{"compound": "ordered GaAs₀.₅Sb₀.₅", "space_group": "P3m1", "system": "on the lattice of In2AsSb", "method": "PET-MAD-S 1.6 (machine-learned potential)", "remark": "without LO-TO splitting", "top optical phonon [cm⁻¹]": 193}
{"compound": "CrFeO3", "space_group": "R-3", "system": "-2.4% uniaxial strain along [0001]", "method": "rigid-ion Morse (force field)", "energy relative to the unstrained cell [meV/atom]": 4.402, "uniaxial stress, positive in tension [GPa]": -5.968}